DFT results

LaLi2SbSe4 (Imma), 121Sb Mössbauer parameters | r2SCAN+rVV10 | isomer shift against InSb (Sb): -8.28 mm/s | quadrupole coupling (Sb): 0.54 mm/s | field gradient Vzz (Sb): -1.24 ×10²¹ V/m² | field gradient's asymmetry (Sb): 0.37
BaPt2In3 (C2/m) | r2SCAN | plasma frequency: 3.50 eV | rms Fermi velocity: 5.53 ×10⁵ m/s | resistivity times mean free path: 23.4 ×10⁻¹⁶ Ω m² | lowest plasma frequency: 2.04 eV | highest plasma frequency: 4.88 eV | resistivity times mean free path along best axis: 12.5 ×10⁻¹⁶ Ω m²
AlIn2La9 (P4/mmm) | r2SCAN | mean Bader basin volume (La): 29.8 Å³ | mean Bader basin volume (In): 40.7 Å³ | mean Bader basin volume (Al): 37.0 Å³
alpha-PbO2-type CaCl2 | r2SCAN+rVV10 shifted to the HSE06 gap | refractive index at 589 nm (along a): 1.68 | refractive index at 589 nm (along b): 1.69 | refractive index at 589 nm (along c): 1.70; vs observed: CaCl2 (hydrophilite, Pnnm): refractive index 1.605 (at 589 nm); CaCl2 (phase not stated): refractive index 1.52 (orthorhombic)
Mo3Te2S4 (P3m1) | r2SCAN+rVV10 | states at the Fermi level: 0.087 per eV per atom
Ga3PdV12 (Pmmm) | r2SCAN | electrons per atom (filled shells, V 3d): 4.0 | band centre from the Fermi level (filled shells, V 3d): -1.54 eV | electrons per atom (filled shells, Pd 4d): 9.0 | band centre from the Fermi level (filled shells, Pd 4d): -4.61 eV | electrons per atom (filled shells, Ga 4s): 1.2 | band centre from the Fermi level (filled shells, Ga 4s): -7.33 eV
Al5C3N (P63mc) | r2SCAN | mean electron mass: 0.37 m_e
In2SiF8 (C2/m) | r2SCAN+rVV10 | field gradient Vzz (In): -25.4 ×10²¹ V/m² | field gradient's asymmetry (In): 0.46 | quadrupole coupling size (In): 474 MHz | highest NQR line (In): 77.7 MHz | field gradient Vzz (Si): 1.62 ×10²¹ V/m² | field gradient's asymmetry (Si): 0.84
Ba2ZnSbN (P21/m) | r2SCAN+rVV10 | volume: 28.3 Å³/atom
GaMnNa2S4 (I-4) | HSE06 | calculated least direct gap: 1.86 eV
C14H10O6S (P21/m) | r2SCAN+rVV10 | electron mass (along b): 0.52 m_e | electron mass (at 6° from a): 2.7 m_e | electron mass (at 6° from the normal to the ab plane): 7.3 m_e
In2Se3 (R-3c) | r2SCAN+rVV10 | energy of formation: -0.65 eV/atom; vs observed: In2Se3 (hexagonal): formation enthalpy -326 kJ/mol